free monolayer of h-BN, one impact of a neutral 5 eV F atom, incident along the normal, on a line that passes 0.71 Å from B at the top and 0.73 Å from N at the top, slab at 0 K
functional: RPBE on r²SCAN geometries
remark: not checked against measurements; one trajectory, not a mean
lasting energy change (of the relaxed slab holding the F and whatever left it, at rest, over the untouched slab and the free projectile): -1.55 eV

amorphous oxide of Ga and Zn in the atomic ratio 2:1, O atom (bonded to 3 Ga; 3.76 Å from the defect) at interstitial H (charge +1; as a hydroxyl; nearest metals Ga at 2.4 Å, Zn at 2.5 Å, Zn at 2.6 Å, Ga at 2.7 Å and Ga at 3.0 Å)
functional: LAK on r²SCAN geometries
remark: such values missed their lab check; a learned potential made the glass; includes a lasting rearrangement of the glass
quadrupole coupling C_Q of ¹⁷O: 4.42 MHz